| crystal | symmetry | experiment | functional | result |
|---|---|---|---|---|
| Cd2Li3CsS4 | I-4m2 | - | HSE | calculated direct band gap 3.21 eV; crystal density 3.64 g cm⁻³; decomposition energy (negative if stable) 28 meV atom⁻¹ |
| In2SeS | R3m | - | HSE | calculated direct band gap 1.79 eV; crystal density 4.62 g cm⁻³; decomposition energy (negative if stable) 7 meV atom⁻¹ |
| tetragonal β-Bi2O3 | - | band gap = 2.58 eV (β, tetragonal) | r²SCAN | calculated direct band gap 2.10 eV |
| SiS2 | P3121 | - | HSE | calculated direct band gap 3.47 eV |
| AgY3SiS7 | P63 | - | HSE | calculated direct band gap 3.00 eV; crystal density 4.24 g cm⁻³; decomposition energy (negative if stable) 29 meV atom⁻¹ |
| LuCN2F | Pmmm | - | HSE | calculated direct band gap 5.11 eV; crystal density 4.73 g cm⁻³; decomposition energy (negative if stable) 21 meV atom⁻¹ |
| SnCdTeO6 | P312 | - | HSE | calculated direct band gap 3.72 eV |
| Mn3Ba2As4 | Cmmm | - | HSE | calculated direct band gap 0.37 eV |
| chalcopyrite GaAgS2 | - | band gap = 2.73 eV (chalcopyrite, 300 K), density = 4.72 g/cm³ (chalcopyrite, X-ray) | r2SCANh | calculated direct band gap 2.26 eV; crystal density 4.67 g cm⁻³; decomposition energy (negative if stable) -77 meV atom⁻¹ |
| SnRb2Te5 | I4/mcm | - | HSE | calculated direct band gap 1.11 eV |
| chalcopyrite ZnSnP2 | I-42d | band gap = 1.66 eV | HSE | calculated direct band gap 1.74 eV |
| ThLaPN4 | P21/m | - | HSE | calculated direct band gap 3.39 eV |
| AlZnOsTa | F-43m | - | r2SCANh | calculated direct band gap 1.03 eV; crystal density 12.99 g cm⁻³ |
| K2SnSi | C2/c | - | r²SCAN | calculated direct band gap 1.21 eV |
| BeCuLuS3 | Cmc21 | - | HSE | calculated direct band gap 2.56 eV |
| Tl3SiTe3 | R-3 | - | HSE | calculated direct band gap 1.75 eV |